Calculated properties

formula  case  theory  remark  change in adsorption energy from the clean surface (positive if weaker) [eV]
Ru(PF3) adsorbed on the Ru(0001) surface precovered with 5.9 × 10^14 CO/cm²  supercell area of 1.02 nm²  RPBE//rev-vdW-DF2  the same calculation in rev-vdW-DF2 missed its lab check on clean surfaces; a bond is so stretched that an adsorbate may be little more than its pieces; a ligand is bound by another atom than usual  0.63
CH2CH2I adsorbed on the Mo(110) surface precovered with 2.7 × 10^14 CH2CHCH2/cm²  supercell area of 1.12 nm²  rev-vdW-DF2  this method missed its lab check on clean surfaces; an adsorbed state may be short-lived  0.04